Calculated properties

With r2SCAN, we obtain for kesterite Cu2MgSnSe4 (at 300 K) a percentage ratio of third-order to harmonic forces under classical thermal sampling of 23, a percentage contribution of four-phonon processes to the scattering of heat-carrying phonons of 15 and a percentage of κ_lat carried by phonon coherences of 2.

With r2SCAN+SOC, we obtain for hole transport in Mg2Te3O8 (C2/c, no. 15) an absolute Seebeck coefficient S(T = 600 K) at doping level N = 1e+18 cm⁻³ of 732 μV K⁻¹, an absolute Seebeck coefficient S(T = 600 K) at doping level N = 1e+19 cm⁻³ of 534 μV K⁻¹, an absolute Seebeck coefficient S(T = 600 K) at doping level N = 1e+20 cm⁻³ of 336 μV K⁻¹ and an absolute Seebeck coefficient S(T = 600 K) at doping level N = 1e+21 cm⁻³ of 143 μV K⁻¹.

Calculations on Ag2BiAsSe4 (Imma) with r2SCAN yield a Fermi-level DOS including spin-orbit effects of 0.02 per eV per atom.

With r2SCAN+rVV10, we obtain for Hg2Ge2As3P (C2, no. 5) (at 300 K) a frequency at 50% cumulative lattice thermal conductivity for 100 nm grains of 43 1/cm and a frequency at 90% cumulative lattice thermal conductivity for 100 nm grains of 117 1/cm.

Calculations on Cu2ZnIn2S5 (Cm, no. 8) with r2SCAN (remark: signs depend on the cell's orientation) yield a piezoelectric stress coefficient e11 of -0.16 C/m2, a piezoelectric stress coefficient e12 of 0.05 C/m2, a piezoelectric stress coefficient e13 of 0.13 C/m2, a piezoelectric stress coefficient e15 of 0.20 C/m2, a piezoelectric stress coefficient e24 of -0.27 C/m2 and a piezoelectric stress coefficient e26 of 0.08 C/m2.

With HSE06+SOC, we obtain for holes in BaSrO2 (R-3m) an absolute Seebeck coefficient S(T = 300 K) at doping level N = 1e+18 cm⁻³ of 731 μV K⁻¹, an absolute Seebeck coefficient S(T = 300 K) at doping level N = 1e+19 cm⁻³ of 533 μV K⁻¹, an absolute Seebeck coefficient S(T = 300 K) at doping level N = 1e+20 cm⁻³ of 342 μV K⁻¹ and an absolute Seebeck coefficient S(T = 300 K) at doping level N = 1e+21 cm⁻³ of 186 μV K⁻¹.

With r2SCAN+SOC, we obtain for CB electrons in tetragonal NaBH4 (P4_2/nmc, no. 137) an absolute Seebeck coefficient S(T = 900 K) at doping level N = 1e+18 cm⁻³ of -699 μV K⁻¹, an absolute Seebeck coefficient S(T = 900 K) at doping level N = 1e+19 cm⁻³ of -502 μV K⁻¹, an absolute Seebeck coefficient S(T = 900 K) at doping level N = 1e+20 cm⁻³ of -311 μV K⁻¹ and an absolute Seebeck coefficient S(T = 900 K) at doping level N = 1e+21 cm⁻³ of -151 μV K⁻¹.

Calculations on hole transport in ordered Hg0.5Zn0.5Se (P-4m2, no. 115) with r2SCAN+SOC (remark: The undoped crystal's own electrons and holes change the coefficient by 10 μV/K or more up to 10¹⁸ per cm³ at 600 K and up to 10¹⁹ at 900 K, and the second set's often at heavier doping and lower temperature too. Those values, of which some even have their sign reversed, hang on the gap, and on giving electrons and holes the same relaxation time. r2SCAN usually makes a gap too narrow. HSE06 gives these bands a gap of 0.79 eV) yield an absolute Seebeck coefficient S(T = 300 K) at doping level N = 1e+18 cm⁻³ of 411 μV K⁻¹, an absolute Seebeck coefficient S(T = 300 K) at doping level N = 1e+19 cm⁻³ of 246 μV K⁻¹, an absolute Seebeck coefficient S(T = 300 K) at doping level N = 1e+20 cm⁻³ of 127 μV K⁻¹ and an absolute Seebeck coefficient S(T = 300 K) at doping level N = 1e+21 cm⁻³ of 42 μV K⁻¹.